Computed values

rev-vdW-DF2 gives the band of the torsion of OH bonded to Si (one mode per cell) at the reacting site before the step O-HfI3* + H → O-HfI2* + HI (earlier: HfI4 binds at O-H and loses I as HI) on (101) surface of α-cristobalite SiO2 with 4.9 Q³ silanols/nm² (1.6 nm² surface cell) (remark: not checked against measurements) an IIR per cell (E ⊥ surface) of 0.0 km/mol.

r2SCAN+rVV10 gives a slab model of the orthorhombic Pca21 HfO2 (010) surface (free-standing, 2 cation layers) (bulk P along [001], H2O surface density of 2 per 26 Å² on each of the two faces) (remark: not checked against measurements) a surface stress f along the 5.04 Å cell axis (f > 0 for tension) of -1.36 N/m.